Calculated properties

When an inhibitor layer of hexamethyldisilazane (bound by SiMe3(NHSiMe3) → Si2C6H18N* + ½ H2) on bare Ru(0001) (1.57 nm² cell, 0.6 molecules per nm²) is calculated with r²SCAN+rVV10, the mean d_Si-Ru at the adsorbate-surface interface is 3.04 Å, the mean d_C-Ru at the adsorbate-surface interface is 2.28 Å, the mean d_N-Ru at the adsorbate-surface interface is 2.39 Å, the mean fragment charge (Bader) for the largest adsorbed piece of a molecule is -0.28 e and the dipole moment change per cell with respect to the uninhibited surface (positive end outward = positive) is 1.01 e Å.